Computed values

Compound; Space group; Case; Theory; Remark; Result
TiNbMo6; P4/mmm; -; r2SCAN; -; density of states within about 0.4 eV of the Fermi level 0.625 states/eV per atom
Ga3NAs2; C2221, no. 20; -; r2SCAN; -; "lattice constant a 5.306 Å; lattice constant b 15.56 Å; lattice constant c 5.275 Å"
Ga3Al2P3Sb2; R3m; (11-20) surface, 4.0 Å film; PBEsol; -; surface energy 0.52 J/m2
Pb2STe; R3m; (11-20) surface, 10.6 Å film; HISS; -; computed smallest direct gap 1.995 eV
ScInN2; P-4m2; neutral F interstitial, 32-atom cell; r2SCAN; -; largest shift of a host atom 0.153 Å
Cu5Zn6; Immm, no. 71; (010) surface, 9.4 Å slab; r2SCAN; doubtful; density of states within about 0.2 eV of the Fermi level 0.288 states/eV per atom
In5GaP6; C2, no. 5; (100) surface, 6.2 Å slab; PBEsol; -; ionization energy 5.22 eV
Ba2HfSe4; I4/mmm, no. 139; -; PET-OMAD-S (machine-learned potential); -; energy of formation -1.74 eV/atom